Simulation summary

DFT (r2SCAN) run on C at the (11-23)[1-100] symmetric tilt grain boundary in hcp Ru, interstitial, 1.21 solute atoms per nm² finished: nearest-neighbour C–Ru spacing (minimum) = 1.98 Å, net atomic charge of the C solute from Bader analysis = -0.81 e, extra boundary-normal displacement of the grains compared with the clean boundary (positive = expansion) = 0.06 Å
DFT (r2SCAN) run on ruthenium monoaluminide (Pm-3m), bound C–vacancy pair, with the vacancy on the Al site,, C next to 4 Ru and 1 Al finished: nearest C–Ru separation = 2.02 Å, nearest C–Al separation = 2.10 Å, C–vacancy distance (vacancy on the nearest ideal Al site) = 1.14 Å